Formula; Space group; System; Theory; Result
Ca-Ag-Mg compound Ca₂AgMg; P2₁/m, No. 11; -; hybrid DFT (HSE06); average DOS within approximately ±0.4 eV of the Fermi level 0.618 states/eV per atom
Ti-Au compound Ti₂Au; I4/mmm, No. 139; -; r²SCAN+rVV10; average DOS within approximately ±0.4 eV of the Fermi level 0.694 states/eV per atom
AgInSTe; R3m; -; MS-PBEl; average DOS within approximately ±0.4 eV of the Fermi level 0.315 states/eV per atom
ZrTaC2; R-3m; 1 + 1 superlattice; AM05; average DOS within approximately ±0.4 eV of the Fermi level 0.279 states/eV per atom
C15 NbCo₂; -; -; DFT (r2SCAN); average DOS within approximately ±0.4 eV of the Fermi level 1.434 states/eV per atom
Ti-Pd-Au compound TiPdAu; Cmme, No. 67; (2,2) superlattice; DFT (r2SCAN); average DOS within approximately ±0.4 eV of the Fermi level 0.445 states/eV per atom
Zr-Fe compound Zr₂Fe₇; C2/m, No. 12; -; mBEEF; "average DOS within approximately ±0.4 eV of the Fermi level 0.697 states/eV per atom; spin polarization P close to the Fermi level -30.83 %; maximum local spin moment 2.541 μ_B"
Nb-Fe-Co compound NbFeCo₄; F4̄3m, No. 216; -; LDA (VWN); "average DOS within approximately ±0.4 eV of the Fermi level 1.316 states/eV per atom; spin polarization P close to the Fermi level -51.48 %; maximum local spin moment 2.572 μ_B"
CdSnSe; Cmme; -; DFT (r2SCAN); average DOS within approximately ±0.4 eV of the Fermi level 0.207 states/eV per atom
Au3CuIn; P3m1; -; optB86b-vdW; average DOS within approximately ±0.4 eV of the Fermi level 0.345 states/eV per atom
cobalt iridium palladium silicide (CoIr₂PdSi₄); Pm, No. 6; -; DFT (r2SCAN); average DOS within approximately ±0.4 eV of the Fermi level 0.253 states/eV per atom
W-Pt-Pd compound WPtPd; Imm2, No. 44; -; DFT (r2SCAN); average DOS within approximately ±0.4 eV of the Fermi level 0.512 states/eV per atom
MoNi3; Pm-3m; -; SCAN+rVV10; "average DOS within approximately ±0.4 eV of the Fermi level 1.071 states/eV per atom; spin polarization P close to the Fermi level 54.11 %; maximum local spin moment 1.084 μ_B"
Ag-La-Pt-Al compound AgLaPt₂Al₂; P3̄m1, No. 164; -; DFT (r2SCAN); average DOS within approximately ±0.4 eV of the Fermi level 0.445 states/eV per atom
Ta-Ir compound TaIr₅; C2/m, No. 12; -; DFT (r2SCAN); average DOS within approximately ±0.4 eV of the Fermi level 0.789 states/eV per atom
Zr-Ta-Fe-Co compound Zr₂Ta₂FeCo; P42₁2, No. 90; (1,1) superlattice; DFT (LDA); average DOS within approximately ±0.4 eV of the Fermi level 1.178 states/eV per atom